Simulation summary

formula & space group & case & functional & remark & result \\
\hline
AlTi$_{2}$C & P6$_{3}$/mmc & interstitial hydrogen (H$_\text{i}$), another low-lying interstitial site, H adjacent to 3 Ti, 3 Al and 1 C, closest Ti site of the pristine host 2.07 Å away & r²SCAN & not checked against measurements & energy relative to the most stable r2SCAN site (H with 1 Al and 3 Ti neighbors) excluding zero-point energy 0.18 eV \\
Cd$_{2}$Sr & Imma & r2SCAN-optimized geometry with lattice parameters a < b < c & PBEsol + Boltzmann transport with a constant mean free path & not checked against measurements & three-axis average of the transverse orbital MR at a field-mean free path product of 100 T nm 3.3 %; three-axis average of the transverse orbital MR at a field-mean free path product of 1000 T nm 78 %; longitudinal orbital magnetoresistance Δρ/ρ at Bℓ = 100 T nm, averaged over three axes 1.9 %; longitudinal orbital magnetoresistance Δρ/ρ at Bℓ = 1000 T nm, averaged over three axes 30 % \\
an antiparallel bilayer of PtS2 midway between AbC AcB and AbC BaC stacking & - & at +4% biaxial strain, sites lettered from the bottom, anions in capitals & optB86b-vdW & not checked against measurements; sensitive to the choice of valence shells & stacking energy with respect to AbC AcB 28.76 meV per unit cell; interlayer gap Δz between the interfacial atomic planes 2.832 Å \\
the gas-phase dissociative electron attachment e⁻ + SiCl3(SH) → SiCl3⁻ + SH & - & - & B2GP-PLYP-D3(BJ)//ωB97X-D3(BJ) & not checked against measurements & thermochemical threshold at 0 K 0.90 eV \\
Si(001)-(2×1):H surface, apart from the reacting sites & - & reaction SiH3CH3(g) → SiH3* + CH3* (dissociative adsorption) at the two atoms of one dimer (bare Ge and bare Ge), 2.36 nm² surface cell & transition-state theory on ωB97M-V//r2SCAN+rVV10 & r2SCAN+rVV10 missed its lab check on barriers & log10 of the rate constant in s⁻¹ from the adsorbed state at 800 °C 5.1; log10 of the rate constant in s⁻¹ from the adsorbed state at 1000 °C 6.2 \\
the aqueous cleavage of the Si-Ge bond of SiH(GeH3)(SiH3)-GeH3 (a cluster model of SiGe) by F⁻ & - & 3 further explicit waters, etchant at 1 mol/L, associative path & ωB97M-V/C-PCM//B3LYP-D4 & this method missed its lab check; ωB97M-V's barriers for Ge and SiGe are far above those from measured etch rates & overall free-energy barrier ΔG‡ (25 °C, largest climb from the reactants or any earlier minimum) 85.6 kJ mol⁻¹; log10 of the Eyring rate constant per bond (s⁻¹) at 25 °C and 1 M etchant -2.2 \\
bare TiSi$_{2}$ (C54) (001) & - & butanethiol adsorbed, 1.57 nm² supercell & r2SCAN+rVV10 & the slab has a lower form & shift in the slab cell's dipole moment caused by adsorption (positive end towards vacuum counted as positive) 0.54 e Å; ΔΦ$_{ads}$ -0.63 eV; adsorption-energy ZPE correction 0.03 eV; entropy change upon adsorption within the harmonic approximation, T = 250 °C, p = 1 bar -186 J/(mol K) \\
fluorinated ($\bar{1}$11) surface of monoclinic ZrO$_{2}$ with 18.0 F atoms per nm² & - & ligand transfer F* + HBr → Br* + HF, which hands Br to a top Zr atom (originally bonded to 5 F and 3 O), 1.33 nm² surface cell & r2SCAN+rVV10 & not checked against measurements; the ligand ends on another atom; the starting site has a lower form; the surface is metastable, as it has a lower form & overall reaction energy, separated reactants to separated products 0.35 eV \\
the gas-phase ion-pair formation e⁻ + SbMe2(iPr) → SbMe(iPr)⁺ + CH3⁻ + e⁻ & - & - & ωB97M-V//ωB97X-D3(BJ) & not checked against measurements & thermochemical threshold at 0 K 9.69 eV \\
a 4-layer stack of WSe2 in AbA BcB AbA BcB stacking & - & sites lettered from the bottom, anions in capitals & LDA & not checked against measurements & fixed lattice constant (a = a$_{monolayer}$) 3.252 Å; potential step (top vacuum minus bottom vacuum) -67.3 mV; perpendicular 2D polarization P$_{⊥}$ (positive from bottom to top) -0.596 pC/m \\
reactant complex (RC) for Si(CH$_{3}$)$_{3}$(OCH$_{3}$) + SiF(OH)(OSiH$_{3}$)$_{2}$ → Si(CH$_{3}$)$_{3}$(OSiF(OSiH$_{3}$)$_{2}$) + CH$_{3}$OH (gas phase) & - & singlet; second reactant: a molecular model of a silanol beside a fluoride; surface modeled: silica & PW6B95-D3(BJ)//ωB97X-D3(BJ) & not checked against measurements & enthalpy relative to the separated reactants at 298 K -38.6 kJ mol⁻¹ \\
isolated Mg⁰–Zn⁰ atom pair & - & lowest electronic state found, head-on collision, vs. center-of-mass energy & scalar-relativistic PBE0 & not checked against measurements & minimum approach distance at an energy of 1 eV 2.249 Å; minimum approach distance at an energy of 3 eV 1.914 Å; minimum approach distance at an energy of 10 eV 1.500 Å; minimum approach distance at an energy of 30 eV 1.165 Å; minimum approach distance at an energy of 100 eV 0.886 Å; minimum approach distance at an energy of 300 eV 0.666 Å \\
a-InGaZnO (In:Ga:Zn = 1:2:1) & - & Ga atom (bonded to 4 O; 3.14 Å from the defect) at an O vacancy holding one H (charge -1; as H on metal; the missing O was bonded to 1 In, 2 Ga and 1 Zn; nearest metals Zn at 1.8 Å, In at 2.2 Å, Ga at 2.4 Å, Ga at 3.1 Å and Zn at 3.4 Å) & LAK on r2SCAN geometries & such values missed their lab check; a learned potential made the glass; it may ionize in a larger cell; metals trap two of the electrons, and in HSE06 such forms are almost never as stable as charge +1; the sign means little, as η is near 1 & NQCC C_Q for Ga-71 14.8 MHz \\
IrO2 & P42/mnm & W migration by the vacancy mechanism, on Ir's site, paired with a vacancy of Ir & r²SCAN & not checked against measurements; a lower path may be missing; activation energies built on it missed their lab check & diffusion barrier along [001] 5.74 eV; highest transition-state energy among the impurity hops, referenced to the ground-state impurity–vacancy complex 4.23 eV \\
isolated Be⁰–Ca⁰ atom pair & - & lowest-lying state found, measured from the free-atom dissociation limit & scalar-relativistic PBE0 & not checked against measurements & interaction energy ΔE$_{int}$ at 1.3 Å 9.588 eV; interaction energy ΔE$_{int}$ at 1.4 Å 7.316 eV; interaction energy ΔE$_{int}$ at 1.5 Å 5.741 eV; interaction energy ΔE$_{int}$ at 1.6 Å 4.558 eV; interaction energy ΔE$_{int}$ at 1.8 Å 2.879 eV; interaction energy ΔE$_{int}$ at 2 Å 1.861 eV \\
amorphous In-Ga-Zn oxide (In:Ga:Zn = 1:3:2) & - & O atom (neighbours Zn at 1.85 Å (which has 4 O), Ga at 1.85 Å (4 O), Ga at 1.88 Å (4 O)), defect-free, quenched sample 4 & r²SCAN & not checked against measurements; a learned potential made the glass & O 1s binding energy shift in the initial-state approximation, relative to the O mean in the pristine film 0.63 eV \\